{"compound": "B35 CoSn", "system": "(101̄3) face, non-spin-polarized", "method": "RPBE", "surface energy γ [J/m²]": 1.14}
{"compound": "GdHO", "space_group": "F4̄3m", "method": "DFT (r2SCAN)", "maximum local moment m_max [μB]": 6.86, "μ_0M [T]": 0.00, "magnetic energy difference ΔE = E_other − E_FM (lowest-energy other order) [meV per magnetic atom]": -6}
{"compound": "Sr₂IrO₃", "space_group": "Immm", "method": "RPA on RPBE's orbitals, for r2SCAN's lowest face", "RPA surface energy [J/m²]": 0.86}
{"compound": "NbFe3Ni12", "space_group": "P4/mmm", "method": "DFT (r2SCAN)", "shear modulus μ [GPa]": 104, "Young's modulus E [GPa]": 269}
{"compound": "Cd₃(BO₃)₂", "space_group": "P1̄", "method": "DFT (r2SCAN)", "formation energy from the elements [eV/atom]": -1.92}
{"compound": "TlBi2Te4", "space_group": "R-3m", "system": "(0001) surface", "method": "r2SCAN+rVV10", "surface energy γ [J/m²]": 0.18}
{"compound": "Cu₃TaTe₂Se₂", "space_group": "Cmm2", "method": "r2SCAN+rVV10", "magnetic moment [μB/atom]": 0.00}
{"compound": "Cu₂MgSnSe₄", "space_group": "I4̄2m", "system": "elements: metals", "method": "r2SCAN+rVV10", "lowest E_f (antisite pair) [eV]": 0.17}